Simulation summary

Crystal  Symmetry  Functional  r2SCAN-calculated average linear thermal expansivity at T = 300 K [×10⁻⁶ K⁻¹]  Average linear thermal expansion coefficient from 300 to 1000 K calculated with r2SCAN [×10⁻⁶ K⁻¹]  Average Grüneisen parameter at 300 K (r2SCAN)  (∂P/∂T)_V at 300 K (r2SCAN) [MPa/K]
Ca3YZn4  P4/mmm  r²SCAN, quasi-harmonic to first order  17.7  18.3  1.28  2.18